Calculated properties

We ran DEVSIM, from AMSET on r2SCAN's bands on Hg2BeTe3 [Cmc21] (carriers: electrons, level: amset, length: 16, thickness: 5, oxide: 1, gates: 2, supply: 0.7, off: -8) and found that its on-state drain current per unit width of the n-channel device is 1318 μA/μm.

We ran r²SCAN on VMo5B4 [P4/m] and found that its relative spread of the superconducting gap over the Fermi surface (r2SCAN, with any SOC correction) is 34 %, its clean-limit London penetration depth (r2SCAN, with any spin-orbit correction) is 49 nm, its coherence length ξ of the defect-free superconductor from r2SCAN, with any correction for spin-orbit interaction is 122 nm, its λ⟨ω²⟩ is 686 meV² and its r2SCAN logarithmically averaged phonon energy ħω_log, with the spin-orbit coupling correction if any is 28.6 meV.

We ran a photodiode's simulation (drift-diffusion, with HSE06's gap and AMSET on r2SCAN's bands) on Mo1 O6 Sc2 [P321] (wavelength: 248, thickness: 2000, diameter: 50, bias: 3, gap: HSE06, bands: semilocal) and found that its photodiode f_3dB is 0.63 GHz, its photodiode quantum efficiency (QE) at 248 nm is 100 %, its bandwidth-efficiency product is 0.63 GHz and its saturation photocurrent density is 139.1 A/cm².

We ran r2SCANh on lithium tellurate [P4_122] (remark: without LO-TO splitting) and found that its maximum zone-center phonon frequency (no LO-TO splitting) is 807 1/cm.

When LiBeBO3 [P21/c] is calculated with PBE0, the formation energy from the elements is -2.56 eV per atom.

We ran r²SCAN on Ho4Mn3RuSi4 [Pm] and found that its crystal density is 7.71 g cm⁻³, its signed distance to the hull of all other phases (positive above) is 20 meV atom⁻¹ and its electronic DOS g(EF) is 0.41 per eV per atom.

We ran r2SCAN+rVV10 on La2 O1 [R-3m] and found that its compression modulus is 51 GPa.

We ran r²SCAN on Ga3 Ge1 Sr4 [Pmm2] and found that its crystal density is 4.29 g cm⁻³, its signed distance to the hull of all other phases (positive above) is 39 meV atom⁻¹, its atomisation energy per atom is 3.00 eV per atom and its electronic DOS g(EF) is 0.70 per eV per atom.